{"compound": "amorphous InGaZnO4 generated with a cooling rate of 270 K/ps", "system": "O atom (bonded to 2 Ga and 2 Zn; 2.94 Å from the defect) at interstitial H (charge -1; as a hydroxyl; nearest metals Ga at 2.3 Å, Ga at 2.3 Å, Zn at 2.4 Å, Zn at 2.5 Å and In at 3.2 Å)", "method": "r²SCAN", "remark": "not checked against measurements; a learned potential made the glass; metals trap two of the electrons, and in HSE06 such forms are almost never as stable as charge +1; includes a lasting rearrangement of the glass; without the cell's charged background, about 0.2 eV higher per unit of positive charge; with the core hole its sign may differ", "initial-state O 1s core-level binding energy shift relative to the O average in the defect-free film [eV]": 0.30, "initial-state O 1s core-level binding energy shift relative to the same atom in the defect-free structure [eV]": 0.45}
{"compound": "amorphous oxide with a metal composition of In:Ga:Zn = 10:1:1", "system": "O atom (bonded to 2 In and 1 Zn; 3.65 Å from the defect) at interstitial H (charge +1; as a hydroxyl; nearest metals In at 2.7 Å, In at 2.7 Å, In at 2.8 Å, In at 2.8 Å and In at 2.9 Å)", "method": "r²SCAN", "remark": "not checked against measurements; a learned potential made the glass; without the cell's charged background, about 0.2 eV higher per unit of positive charge; with the core hole its sign may differ", "initial-state O 1s core-level binding energy shift relative to the O average in the defect-free film [eV]": -0.41, "initial-state O 1s core-level binding energy shift relative to the same atom in the defect-free structure [eV]": 0.06}
{"compound": "amorphous oxide with a metal composition of In:Ga:Zn = 1:1:4", "system": "O atom (bonded to 1 Ga and 3 Zn; 3.60 Å from the defect) at interstitial H (charge -1; as a hydroxyl; nearest metals Zn at 2.4 Å, Zn at 2.5 Å, Ga at 2.5 Å, Ga at 2.8 Å and In at 3.2 Å)", "method": "r²SCAN", "remark": "not checked against measurements; a learned potential made the glass; it may ionize in a larger cell; metals trap two of the electrons, and in HSE06 such forms are almost never as stable as charge +1; includes a lasting rearrangement of the glass; without the cell's charged background, about 0.2 eV higher per unit of positive charge; with the core hole its sign may differ", "initial-state O 1s core-level binding energy shift relative to the O average in the defect-free film [eV]": 0.16, "initial-state O 1s core-level binding energy shift relative to the same atom in the defect-free structure [eV]": -0.11}
{"compound": "amorphous form of In2O3", "system": "O atom (bonded to 3 In; 2.75 Å from the defect) at interstitial H (charge -1; as H on metal; nearest metals In at 1.7 Å, In at 2.0 Å, In at 3.0 Å, In at 3.1 Å and In at 3.1 Å)", "method": "r²SCAN", "remark": "not checked against measurements; a learned potential made the glass; usually not the lowest form at this charge; includes a lasting rearrangement of the glass; without the cell's charged background, about 0.2 eV higher per unit of positive charge; with the core hole its sign may differ", "initial-state O 1s core-level binding energy shift relative to the O average in the defect-free film [eV]": -0.06, "initial-state O 1s core-level binding energy shift relative to the same atom in the defect-free structure [eV]": -0.20}
{"compound": "amorphous indium zinc oxide with an atomic In:Zn ratio of 1:2", "system": "O atom (bonded to 2 In and 2 Zn; 2.90 Å from the defect) at an O vacancy (charge 0; the missing O was bonded to 2 In and 2 Zn; nearest metals In at 2.0 Å, Zn at 2.0 Å, Zn at 2.1 Å, In at 2.4 Å and Zn at 3.4 Å)", "method": "r²SCAN", "remark": "not checked against measurements; a learned potential made the glass; it may ionize in a larger cell; with the core hole its sign may differ", "initial-state O 1s core-level binding energy shift relative to the O average in the defect-free film [eV]": -0.36, "initial-state O 1s core-level binding energy shift relative to the same atom in the defect-free structure [eV]": 0.17}
{"compound": "amorphous In-Ga-Zn oxide (In:Ga:Zn = 1:1:2)", "system": "O atom (bonded to 1 In and 2 Zn; 2.73 Å from the defect) at interstitial H (charge -1; as H on metal; nearest metals Ga at 1.6 Å, Zn at 2.1 Å, Ga at 2.6 Å, Zn at 2.7 Å and Ga at 3.1 Å)", "method": "r²SCAN", "remark": "not checked against measurements; a learned potential made the glass; usually not the lowest form at this charge; without the cell's charged background, about 0.2 eV higher per unit of positive charge; with the core hole its sign may differ", "initial-state O 1s core-level binding energy shift relative to the O average in the defect-free film [eV]": -0.42, "initial-state O 1s core-level binding energy shift relative to the same atom in the defect-free structure [eV]": -0.32}
{"compound": "amorphous oxide with a metal composition of In:Ga:Zn = 3:1:1", "system": "O atom (bonded to 2 In, 1 Ga and 1 Zn; 3.55 Å from the defect) at an O vacancy (charge +2; the missing O was bonded to 2 In and 2 Zn; nearest metals Zn at 2.2 Å, Zn at 2.7 Å, In at 2.9 Å, Ga at 3.1 Å and Ga at 3.1 Å)", "method": "r²SCAN", "remark": "not checked against measurements; a learned potential made the glass; without the cell's charged background, about 0.2 eV higher per unit of positive charge; with the core hole its sign may differ", "initial-state O 1s core-level binding energy shift relative to the O average in the defect-free film [eV]": 0.52, "initial-state O 1s core-level binding energy shift relative to the same atom in the defect-free structure [eV]": 0.32}
{"compound": "amorphous In-Zn oxide (In:Zn = 5:1)", "system": "O atom (of a hydroxyl; neighbours In at 2.14 Å (which has 5 O), In at 2.22 Å (6 O), In at 2.33 Å (5 O); H at 1.001 Å; 1.0 Å from the defect) at interstitial H (charge +1; as a hydroxyl; nearest metals In at 2.5 Å, In at 2.6 Å, In at 2.7 Å, In at 2.9 Å and In at 3.0 Å)", "method": "r²SCAN", "remark": "not checked against measurements; a learned potential made the glass; without the cell's charged background, about 0.2 eV higher per unit of positive charge; with the core hole its sign may differ", "initial-state O 1s core-level binding energy shift relative to the O average in the defect-free film [eV]": 1.14, "initial-state O 1s core-level binding energy shift relative to the same atom in the defect-free structure [eV]": 1.17}
{"compound": "amorphous In-Ga-Zn oxide (In:Ga:Zn = 1:3:2)", "system": "O atom (bonded to 2 Ga and 1 Zn; 2.93 Å from the defect) at an O vacancy holding one H (charge -1; as H on metal; the missing O was bonded to 1 In and 2 Ga; nearest metals Ga at 1.8 Å, Ga at 2.0 Å, Ga at 2.8 Å, In at 3.0 Å and Zn at 3.3 Å)", "method": "r²SCAN", "remark": "not checked against measurements; a learned potential made the glass; metals trap two of the electrons, and in HSE06 such forms are almost never as stable as charge +1; includes a lasting rearrangement of the glass; without the cell's charged background, about 0.2 eV higher per unit of positive charge; with the core hole its sign may differ", "initial-state O 1s core-level binding energy shift relative to the O average in the defect-free film [eV]": 0.23, "initial-state O 1s core-level binding energy shift relative to the same atom in the defect-free structure [eV]": -0.13}
{"compound": "amorphous form of Ga2O3", "system": "O atom (of a hydroxyl; neighbours Ga at 1.92 Å (which has 4 O), Ga at 1.93 Å (5 O); H at 0.968 Å; 0.97 Å from the defect) at interstitial H (charge +1; as a hydroxyl; nearest metals Ga at 2.5 Å, Ga at 2.6 Å, Ga at 2.9 Å, Ga at 3.0 Å and Ga at 3.3 Å)", "method": "r²SCAN", "remark": "not checked against measurements; a learned potential made the glass; without the cell's charged background, about 0.2 eV higher per unit of positive charge; with the core hole its sign may differ", "initial-state O 1s core-level binding energy shift relative to the O average in the defect-free film [eV]": 1.24, "initial-state O 1s core-level binding energy shift relative to the same atom in the defect-free structure [eV]": 1.59}
{"compound": "amorphous In-Ga-Zn oxide (In:Ga:Zn = 1:4:1)", "system": "O atom (bonded to 1 In and 2 Ga; 3.61 Å from the defect) at an O vacancy holding two H (charge +2; as one H on metal and a hydroxyl; the missing O was bonded to 3 Ga; nearest metals Ga at 1.8 Å, Ga at 2.4 Å, Ga at 2.8 Å, Ga at 2.9 Å and Ga at 3.1 Å)", "method": "r²SCAN", "remark": "not checked against measurements; a learned potential made the glass; without the cell's charged background, about 0.2 eV higher per unit of positive charge; with the core hole its sign may differ", "initial-state O 1s core-level binding energy shift relative to the O average in the defect-free film [eV]": -0.30, "initial-state O 1s core-level binding energy shift relative to the same atom in the defect-free structure [eV]": 0.18}
{"compound": "amorphous In-Ga-Zn oxide (In:Ga:Zn = 1:3:6)", "system": "O atom (bonded to 1 Ga and 2 Zn; 1.92 Å from the defect) at an O vacancy (charge +2; the missing O was bonded to 1 Ga and 3 Zn; nearest metals Zn at 2.1 Å, Zn at 2.4 Å, Ga at 2.5 Å, Ga at 2.9 Å and Zn at 3.2 Å)", "method": "r²SCAN", "remark": "not checked against measurements; a learned potential made the glass; the structure isn't a minimum in HSE06; includes a lasting rearrangement of the glass; without the cell's charged background, about 0.2 eV higher per unit of positive charge; with the core hole its sign may differ", "initial-state O 1s core-level binding energy shift relative to the O average in the defect-free film [eV]": -0.36, "initial-state O 1s core-level binding energy shift relative to the same atom in the defect-free structure [eV]": -0.15}
{"compound": "amorphous oxide with a metal composition of In:Ga:Zn = 3:1:2", "system": "O atom (bonded to 1 In and 2 Zn; 3.24 Å from the defect) at interstitial H (charge -1; as H on metal; nearest metals Zn at 1.8 Å, In at 1.9 Å, In at 2.8 Å, Zn at 3.1 Å and Ga at 3.3 Å)", "method": "r²SCAN", "remark": "not checked against measurements; a learned potential made the glass; usually not the lowest form at this charge; without the cell's charged background, about 0.2 eV higher per unit of positive charge; with the core hole its sign may differ", "initial-state O 1s core-level binding energy shift relative to the O average in the defect-free film [eV]": -0.41, "initial-state O 1s core-level binding energy shift relative to the same atom in the defect-free structure [eV]": -0.26}
{"compound": "amorphous oxide with a metal composition of In:Ga:Zn = 2:2:1", "system": "O atom (bonded to 3 In and 1 Ga; 3.37 Å from the defect) at interstitial H (charge -1; as H on metal; nearest metals Zn at 1.9 Å, In at 1.9 Å, In at 2.1 Å, In at 3.2 Å and In at 3.3 Å)", "method": "r²SCAN", "remark": "not checked against measurements; a learned potential made the glass; usually not the lowest form at this charge; without the cell's charged background, about 0.2 eV higher per unit of positive charge; with the core hole its sign may differ", "initial-state O 1s core-level binding energy shift relative to the O average in the defect-free film [eV]": -0.45, "initial-state O 1s core-level binding energy shift relative to the same atom in the defect-free structure [eV]": 0.08}
{"compound": "amorphous oxide with a metal composition of In:Ga:Zn = 2:1:1", "system": "O atom (bonded to 2 In, 1 Ga and 1 Zn; 3.37 Å from the defect) at an O vacancy (charge 0; the missing O was bonded to 4 In; nearest metals In at 1.9 Å, In at 2.2 Å, In at 2.6 Å, In at 2.7 Å and Zn at 3.2 Å)", "method": "r²SCAN", "remark": "not checked against measurements; a learned potential made the glass; with the core hole its sign may differ", "initial-state O 1s core-level binding energy shift relative to the O average in the defect-free film [eV]": 0.33, "initial-state O 1s core-level binding energy shift relative to the same atom in the defect-free structure [eV]": 0.13}
{"compound": "amorphous indium gallium oxide with an atomic In:Ga ratio of 3:1", "system": "O atom (bonded to 2 In and 1 Ga; 2.88 Å from the defect) at an O vacancy holding one H (charge -1; as H on metal; the missing O was bonded to 3 In and 1 Ga; nearest metals Ga at 1.6 Å, In at 2.3 Å, In at 2.6 Å, In at 3.0 Å and In at 3.6 Å)", "method": "r²SCAN", "remark": "not checked against measurements; a learned potential made the glass; it may ionize in a larger cell; metals trap two of the electrons, and in HSE06 such forms are almost never as stable as charge +1; without the cell's charged background, about 0.2 eV higher per unit of positive charge; with the core hole its sign may differ", "initial-state O 1s core-level binding energy shift relative to the O average in the defect-free film [eV]": -0.03, "initial-state O 1s core-level binding energy shift relative to the same atom in the defect-free structure [eV]": -0.07}
{"compound": "amorphous oxide with a metal composition of In:Ga:Zn = 5:1:6", "system": "O atom (bonded to 4 Zn; 2.38 Å from the defect) at interstitial H (charge +1; as a hydroxyl; nearest metals Zn at 2.6 Å, Zn at 2.6 Å, In at 2.6 Å, Zn at 2.8 Å and Zn at 2.8 Å)", "method": "r²SCAN", "remark": "not checked against measurements; a learned potential made the glass; includes a lasting rearrangement of the glass; without the cell's charged background, about 0.2 eV higher per unit of positive charge; with the core hole its sign may differ", "initial-state O 1s core-level binding energy shift relative to the O average in the defect-free film [eV]": -0.02, "initial-state O 1s core-level binding energy shift relative to the same atom in the defect-free structure [eV]": 0.46}
{"compound": "amorphous gallium zinc oxide with an atomic Ga:Zn ratio of 1:5", "system": "O atom (bonded to 4 Zn; 2.61 Å from the defect) at an O vacancy holding one H (charge -1; as H on metal; the missing O was bonded to 2 Ga and 1 Zn; nearest metals Ga at 1.7 Å, Zn at 1.8 Å, Ga at 2.5 Å, Zn at 3.1 Å and Zn at 3.3 Å)", "method": "r²SCAN", "remark": "not checked against measurements; a learned potential made the glass; metals trap two of the electrons, and in HSE06 such forms are almost never as stable as charge +1; without the cell's charged background, about 0.2 eV higher per unit of positive charge; with the core hole its sign may differ", "initial-state O 1s core-level binding energy shift relative to the O average in the defect-free film [eV]": -0.22, "initial-state O 1s core-level binding energy shift relative to the same atom in the defect-free structure [eV]": -0.28}
{"compound": "amorphous indium zinc oxide with an atomic In:Zn ratio of 1:1", "system": "O atom (bonded to 2 In and 2 Zn; 3.56 Å from the defect) at an O vacancy holding one H (charge +1; as H on metal; the missing O was bonded to 1 In and 3 Zn; nearest metals Zn at 1.7 Å, In at 2.2 Å, Zn at 2.4 Å, Zn at 2.5 Å and In at 3.3 Å)", "method": "r²SCAN", "remark": "not checked against measurements; a learned potential made the glass; without the cell's charged background, about 0.2 eV higher per unit of positive charge; with the core hole its sign may differ", "initial-state O 1s core-level binding energy shift relative to the O average in the defect-free film [eV]": 0.04, "initial-state O 1s core-level binding energy shift relative to the same atom in the defect-free structure [eV]": 0.02}
{"compound": "amorphous oxide with a metal composition of In:Ga:Zn = 2:1:2", "system": "O atom (bonded to 2 In and 2 Zn; 3.56 Å from the defect) at an O vacancy holding two H (charge 0; as two H on metals; the missing O was bonded to 2 In, 1 Ga and 1 Zn; nearest metals Zn at 1.9 Å, In at 2.2 Å, Ga at 2.3 Å, In at 2.6 Å and Zn at 3.1 Å)", "method": "r²SCAN", "remark": "not checked against measurements; a learned potential made the glass; includes a lasting rearrangement of the glass; with the core hole its sign may differ", "initial-state O 1s core-level binding energy shift relative to the O average in the defect-free film [eV]": 0.21, "initial-state O 1s core-level binding energy shift relative to the same atom in the defect-free structure [eV]": 0.15}
{"compound": "amorphous indium gallium oxide with an atomic In:Ga ratio of 1:1", "system": "O atom (bonded to 1 In and 2 Ga; 3.60 Å from the defect) at an O vacancy (charge 0; the missing O was bonded to 2 In and 1 Ga; nearest metals Ga at 1.5 Å, In at 1.7 Å, In at 2.7 Å, Ga at 3.1 Å and Ga at 3.2 Å)", "method": "r²SCAN", "remark": "not checked against measurements; a learned potential made the glass; with the core hole its sign may differ", "initial-state O 1s core-level binding energy shift relative to the O average in the defect-free film [eV]": 0.43, "initial-state O 1s core-level binding energy shift relative to the same atom in the defect-free structure [eV]": -0.06}
{"compound": "amorphous indium gallium oxide with an atomic In:Ga ratio of 1:5", "system": "O atom (bonded to 1 In and 2 Ga; 3.93 Å from the defect) at interstitial H (charge +1; as a hydroxyl; nearest metals Ga at 2.4 Å, Ga at 2.5 Å, In at 2.7 Å, Ga at 2.8 Å and Ga at 3.0 Å)", "method": "r²SCAN", "remark": "not checked against measurements; a learned potential made the glass; without the cell's charged background, about 0.2 eV higher per unit of positive charge; with the core hole its sign may differ", "initial-state O 1s core-level binding energy shift relative to the O average in the defect-free film [eV]": -0.25, "initial-state O 1s core-level binding energy shift relative to the same atom in the defect-free structure [eV]": 0.03}
{"compound": "amorphous oxide with a metal composition of In:Ga:Zn = 1:2:1", "system": "O atom (bonded to 1 In, 2 Ga and 1 Zn; to 1 In and 2 Ga without the defect; 3.65 Å from the defect) at interstitial H (charge -1; as a hydroxyl; nearest metals Zn at 2.3 Å, Ga at 2.4 Å, Zn at 2.9 Å, In at 2.9 Å and Ga at 3.0 Å)", "method": "r²SCAN", "remark": "not checked against measurements; a learned potential made the glass; metals trap two of the electrons, and in HSE06 such forms are almost never as stable as charge +1; includes a lasting rearrangement of the glass; without the cell's charged background, about 0.2 eV higher per unit of positive charge; with the core hole its sign may differ", "initial-state O 1s core-level binding energy shift relative to the O average in the defect-free film [eV]": -0.17, "initial-state O 1s core-level binding energy shift relative to the same atom in the defect-free structure [eV]": 0.02}
{"compound": "amorphous oxide with a metal composition of In:Ga:Zn = 4:2:3", "system": "O atom (bonded to 2 In and 2 Zn; 3.10 Å from the defect) at interstitial H (charge -1; as H on metal; nearest metals In at 1.7 Å, In at 2.1 Å, Zn at 2.9 Å, Ga at 3.0 Å and In at 3.1 Å)", "method": "r²SCAN", "remark": "not checked against measurements; a learned potential made the glass; usually not the lowest form at this charge; without the cell's charged background, about 0.2 eV higher per unit of positive charge; with the core hole its sign may differ", "initial-state O 1s core-level binding energy shift relative to the O average in the defect-free film [eV]": -0.14, "initial-state O 1s core-level binding energy shift relative to the same atom in the defect-free structure [eV]": 0.13}